Formula  Symmetry  Case  Theory  Remark  Result
the reaction Co(iPr-dad)2* → Co(iPr-dad)* + iPr-dad* on Co/Si-terminated CoSi(100) precovered with 15.4 Si per nm²  -  1.56 nm² cell, iPr-dad: 1,4-diisopropyl-1,4-diazabutadiene  rev-vdW-DF2  this method missed its lab check on clean surfaces' barriers; the surface itself rearranges; an adsorbed state may be short-lived; the barrier may be far too high, as the path may not begin at the reactant's lowest pose; the layer is metastable; only an estimate, as no saddle converged  activation energy from the adsorbed reactant 0.55 eV
amorphous In-Ga-Zn-O (In:Ga:Zn = 1:3:2)  -  Ga atom (bonded to 4 O; 3.98 Å from the defect) at interstitial H (charge -1; as a hydroxyl; nearest metals Zn at 2.7 Å, Ga at 2.7 Å, Ga at 2.9 Å, In at 2.9 Å and Ga at 3.2 Å)  LAK on r²SCAN geometries  such values missed their lab check; a learned potential made the glass; metals trap two of the electrons, and in HSE06 such forms are almost never as stable as charge +1  NQCC C_Q for Ga-71 -11.9 MHz
SiH₃CH₃* → CH₃* + SiH₃* on silicon-terminated tetragonal MoSi₂(112) with 16.9 preadsorbed Si atoms/nm²  -  supercell area of 1.24 nm²  RPBE//rev-vdW-DF2  the layer has a lower arrangement that the search missed; the surface itself rearranges; counts from the reactant's rearranged layer; the top may be too high, as its layer is in a higher form than the reactant's; the clean surface was searched harder than the layer  ΔE_TS relative to the clean surface (gas-phase reference for both) 0.11 eV
an O vacancy near the interface of HfO2 on GaAs(110)  -  0.0 Å into the GaAs from interface 1, the upper (110) face of GaAs against HfO2, at a site bonded to 1 Ga + 1 Hf  HISS  one site in one model; a metastable level in HSE06; the same calculation in HSE06 missed its lab check  E(+2/+1) − E_V, with E_V of GaAs 0.19 eV; E(+1/0) − E_V, with E_V of GaAs 0.03 eV; E(0/-1) − E_V, with E_V of GaAs 1.44 eV; E(-1/-2) − E_V, with E_V of GaAs 1.44 eV
amorphous ternary oxide containing indium and zinc in a mole ratio of 5 to 1  -  In atom (with a share of the trapped electrons; neighbours O at 2.09, 2.17, 2.17 and 2.17 Å; nearest metal In at 2.87 Å; 2.67 Å from the defect) at interstitial H (charge -1; as a hydroxyl; nearest metals Zn at 2.5 Å, Zn at 2.6 Å, In at 2.7 Å, In at 2.7 Å and In at 2.8 Å)  r2SCAN  not checked against measurements; a learned potential made the glass; it may ionize in a larger cell; metals trap two of the electrons, and in HSE06 such forms are almost never as stable as charge +1; without the cell's charged background, about 0.2 eV higher per unit of positive charge; with the core hole its sign may differ  initial-state ΔBE(In 1s) vs. the In mean in the defect-free film 0.27 eV; initial-state chemical shift of the In 1s XPS binding energy from the same atom's defect-free value 0.51 eV
a single Pt adatom on Ti(0001) under 1.5% of biaxial tension  -  -  RPBE  not checked against measurements  E_d (hopping, easiest direction) 0.238 eV
the aqueous cleavage of the Si-C bond of Si(OH)2-CH2 in the ring Si(OH)2CH2(SiH2CH2) (a cluster model of SiC or SiCO) by F⁻  -  3 further explicit waters, etchant at 1 mol/L, associative path  ωB97M-V/C-PCM//B3LYP-D4  this method missed its lab check; the change with temperature is unreliable  log10 of the reaction rate per bond in 1/s from the Eyring equation at 80 °C with 1 M etchant 1.6
β-Si₃N₄(0001) with 6.0 NH₂/nm² and 6.0 NH/nm²  -  band of the symmetric N-H stretch of NH2 bonded to Hf (the higher in wavenumber of 2 such; one mode per cell) at the reacting site after the step N-HfCl2(NH2)* + NH3 → N-HfCl(NH2)2* + HCl (earlier: HfCl4 binds at N-H and loses Cl as HCl, then NH3 replaces the grafted group's Cl with NH2, releasing HCl), 1.5 nm² surface cell  r²SCAN+rVV10  not checked against measurements; the product may have lower forms  infrared band strength per cell for out-of-plane polarisation 1.8 km/mol
SiO₂ on (001) silicon  -  Si atom (bonded to 1 H at 1.50 Å, 1 O at 1.73 Å and 3 Si at 2.35 to 2.53 Å; bonded to the added H; 0.6 Å into the Si from the interface) at a regular Si-Si bond with added H (charge -1; 0.3 Å into the amorphous SiO2 from the interface) in a stack  HSE06 ΔSCF  atoms' shifts narrowly missed their lab check; one small model of the interface; the passivant doesn't stay bonded at the defect; the frozen core made Si's shifts 12% too large in test molecules  Si 2p core-level shift relative to the mean binding energy inside defect-free Si -0.09 eV
bare (0001)-oriented α-Al₂O₃ substrate  -  ordered monolayer of the carboxylic acid C7HF5O2 (R-COOH → RCOO* + H*, R = pentafluorophenyl, H* on a surface anion)  optB88-vdW on rev-vdW-DF2 geometries  not checked against measurements; a small difference, which magnifies errors  incremental reaction energy per added molecule (2.56 → 3.41 nm⁻², negative if exothermic) -3.5 eV
single quintuple layer of AlInSe₃ in the α-In₂Se₃ type with Se-Al-Se-In-Se atomic sheets from the bottom  -  ref. polar phase with the 4-coordinated metal on the bottom, AbCaB stacking with both metals 6-coordinated and the central anion centred, fully relaxed lattice  PBEsol  not checked against measurements  energy difference ΔE with respect to the polar phase 62.13 meV per 5-atom cell
antipolar orthorhombic (Pbca) ZrO2 with La on 3.12% of the cation sites and H on 1.56% of the anion sites  -  stress-free, one quasi-random Zr31LaO63H cell  LDA  not checked against measurements  shortest axis of the pseudocubic unit cell 5.004 Å; b_pc (a_pc ≤ b_pc ≤ c_pc) 5.049 Å; longest cell edge in the pseudocubic setting 5.219 Å
the reaction Rh(CH2CHCH2)(CO)2* → Rh(CH2CHCH2)(CO)* + CO* on Al/Rh-terminated RhAl(110) precovered with 5.9 CH3 per nm²  -  1.01 nm² cell  harmonic transition-state theory on r²SCAN+rVV10//rev-vdW-DF2  the same calculation in rev-vdW-DF2 missed its lab check on clean surfaces' barriers; the saddle has no imaginary mode on a rigid slab; may be too fast, as any rise to the separated fragments isn't counted  log10 k_fwd (s⁻¹) at 200 °C 8.9; log10 k_fwd (s⁻¹) at 300 °C 9.6; log10 k_fwd (s⁻¹) at 400 °C 10.0; log10 of the unblocked reaction probability per gas-surface encounter at 300 °C (no blocking by the layer) 0.0
amorphous In-Ga-Zn-O (In:Ga:Zn = 1:3:6)  -  Zn atom (bonded to 4 O; 3.73 Å from the defect) at an O vacancy holding one H (charge -1; as H on metal; the missing O was bonded to 1 Ga and 2 Zn; nearest metals Ga at 1.8 Å, Zn at 1.9 Å, Zn at 2.5 Å, Ga at 2.9 Å and Zn at 3.4 Å)  LAK on r²SCAN geometries  such values missed their lab check; a learned potential made the glass; it may ionize in a larger cell; metals trap two of the electrons, and in HSE06 such forms are almost never as stable as charge +1  ⁶⁷Zn NQCC (C_Q) -16.7 MHz
organosilicate glass (SiCOH) with one methyl group to each Si (modelled as Si22C22O33H66)  -  reaction Si-CH3 + H2S → Si-SH + CH4 of one molecule with one Si-CH3 bond, at one 1.84 Å bond picked for a low transition state, with the attacked Si bonded to 3 O and 1 C, and the leaving C to 3 H and 1 Si at angles of 111°, 111° and 112° to the bond  r²SCAN+rVV10  barely checked against measurements; the glass is a bond-switching model; probably about 0.2 eV too low, to judge by coupled cluster on molecules  energy of the transition state with respect to the separated reactants (free molecule and glass) 1.86 eV; barrier to reaction from the molecule's energetically most favourable state beside the bond 2.30 eV
I loss from TaI₅* to give TaI₄* and I* on the Al-terminated (110) facet of Al₃Ta already carrying 17.2 H adatoms per nm²  -  supercell area of 1.4 nm²  harmonic transition-state theory on RPBE//rev-vdW-DF2  the surface itself rearranges; the search may have missed a lower arrangement of the layer; may include a further rebuilding of the surface; any barrier to entering the layer is left out; may be too fast, as any rise to the separated fragments isn't counted  log10 of the unblocked reaction probability per gas-surface encounter at 300 °C (no blocking by the layer) -4.6
cubic ScAl  Pm3̄m  W diffusion via vacancies, replacing aluminum, with an aluminum-site vacancy as its partner  PBEsol on r²SCAN geometries  not checked against measurements; the whole cell distorts, so it may depend on the cell's size; an upper bound; activation energies built on it missed their lab check  migration barrier in all three dimensions 2.83 eV; maximum saddle-point energy of the dopant-moving jumps, with the lowest dopant–vacancy pair as zero 2.71 eV
OH-terminated α-cristobalite SiO₂(101) with 4.9 single Si-OH groups per nm²  -  band of the O-H stretch of weakly hydrogen-bonded OH bonded to Si (the lower in wavenumber of 2 such; one mode per cell) at the reacting site before the step O-H* + Ir(EtCp)(cod) → O-Ir(cod)* + EtCpH (cod = 1,5-cyclooctadiene), 1.6 nm² surface cell  rev-vdW-DF2  -  avg. bond length (stretching bonds) 0.981 Å
a-HfO₂-coated a-In₃GaZn₂O₈  -  O atom (bonded to 1 H at 0.97 Å, 2 Hf at 2.17 to 2.27 Å and 1 Zn at 2.22 Å; bonded to the added H; 1.2 Å into the amorphous HfO2 from the interface) at an O vacancy with added H (charge +1; 0.4 Å into the amorphous HfO2 from the interface) in a stack  r²SCAN ΔSCF on HSE06 geometries  atoms' shifts narrowly missed their lab check; one small model of the interface; atoms move off their sites; the passivant doesn't stay bonded at the defect  ΔBE(O 1s) vs. the interior mean of defect-free amorphous HfO₂ 1.45 eV
Mo(C₆H₆)₂ on the (110) surface of molybdenum  -  -  detailed balance with unit sticking on rev-vdW-DF2  this method missed its lab check on binding energies  log10 of the rate constant for desorption in s⁻¹ at 300 °C -1.6; log10 of the rate constant for desorption in s⁻¹ at 400 °C 1.0
Ge(111):H, one H on each top Ge atom, after substituting Cl for 4.8 H per nm²  -  reaction H(surface) + HCl(g) → Cl(surface) + H2(g), 1.25 nm² supercell  RPBE//r²SCAN+rVV10  r2SCAN+rVV10 missed its lab check on metals  ΔE_r averaged over coverage from 0 to this value -0.46 eV; average reaction energy from 2.4 per nm² to this coverage -0.36 eV
SiHF₃* dissociation to SiF₃* + H* on the CoSi₂(110) surface exposing both Co and Si  -  -  rev-vdW-DF2  not checked against measurements  reaction energy relative to isolated adsorbed species, without coadsorbate interactions -0.75 eV
the reaction NiCl2* → NiCl* + Cl* on Ni/Si-terminated NiSi(111) precovered with 2.6 H per nm²  -  1.16 nm² cell  harmonic transition-state theory on rev-vdW-DF2  this method missed its lab check on clean surfaces' barriers; the layer rearranges into a higher form than its reference, and a lower one may exist  log10 of the site-normalized backward rate constant in s⁻¹ at unit coverages, 300 °C 6.1; log10 of the unblocked reaction probability per gas-surface encounter at 300 °C (no blocking by the layer) 0.0
amorphous In-Zn oxide (In:Zn = 1:5)  -  O atom (bonded to 4 Zn; 2.97 Å from the defect) at an O vacancy (charge +2; the missing O was bonded to 4 Zn; nearest metals Zn at 1.9 Å, Zn at 2.2 Å, Zn at 2.5 Å, Zn at 2.5 Å and Zn at 3.3 Å)  r2SCAN  not checked against measurements; a learned potential made the glass; without the cell's charged background, about 0.2 eV higher per unit of positive charge; with the core hole its sign may differ  initial-state ΔBE(O 1s) vs. the O mean in the defect-free film 0.88 eV; initial-state chemical shift of the O 1s XPS binding energy from the same atom's defect-free value 0.21 eV